Computed values

SCAN+rVV10 gives NaLaTe2 (space group R-3m) a formation energy per atom of -1.58 eV per atom.
r²SCAN+rVV10 predicts that Sn₂In₂STe₄ (space group P3̄m1, No. 164) has a mean atomic volume of 30.0 Å³ per atom.
r2SCAN predicts that Hf₂SnVO₈ (space group Cmm2, No. 35) has a lowest q = 0 optical phonon frequency ν_opt (minus sign if imaginary) of 85.23 cm^-1.
HSE06 gives Sc6GaN7 (space group I4/mmm) a mass per unit volume of 4.687 g/cm³, a mean nearest-neighbour distance of 2.189 Å, a length of lattice vector a of 3.159 Å, a lattice parameter c of 31.07 Å and an average Ga-site bond length (6 nearest neighbors) of 2.200 Å.
r²SCAN+SOC gives CaZn₂Al₂ (space group P4/nmm, No. 129) a mean atomic volume of 19.2 Å³ per atom.
SCAN+rVV10 predicts that Ag₂CuRu (space group P4mm, No. 99) has a N(E) within ~0.2 eV of E_F of 0.898 states/eV per atom and a Fermi-surface average of v_F of 3.612 10⁵ m/s.
LDA gives Be₂Sn₂P₃As (space group C2, No. 5) a hole effective mass (harmonic mean over directions) of 0.204 m₀.
rSCAN gives Co₃PdC (space group Pm3̄m, No. 221) a mean atomic volume of 11.0 Å³ per atom.
MS1 predicts that cobalt sulfarsenide (space group Pca2₁, No. 29) has a formation energy per atom of -0.55 eV per atom.
PBEsol gives trimanganese silicide (space group P6₃/mmc, No. 194) (remark: not the ground state) a mass per unit volume of 7.326 g/cm³, a mean nearest-neighbour distance of 2.470 Å, a length of lattice vector a of 4.997 Å, a lattice parameter c of 4.045 Å and an average Si-site bond length (12 nearest neighbors) of 2.497 Å. When Mn3Si (low temperature form, Fm-3m) is measured, the density is 6.71 g/cm³ (pycnometry).
PBEsol on HSE06 bands with spin–orbit coupling gives tellurium trioxide (space group R3̄c, No. 167) (biaxial ε_∥ = +1.2%, (0001) plane) a mean mobility of electrons over crystal directions at 300 K of 92.62 cm² V⁻¹ s⁻¹, a μ_n (∥ strain plane, avg., 300 K) of 83.30 cm² V⁻¹ s⁻¹ and a μ_e at 300 K (⊥ strained plane) of 111.3 cm² V⁻¹ s⁻¹.
PET-OMat-S (machine-learned potential) predicts that ScB₃N₄ (space group P4̄m2, No. 115) (cell parameters taken from AlB₃N₄) (remark: without LO-TO splitting) has an ω_max(Γ) of 1157 cm^-1.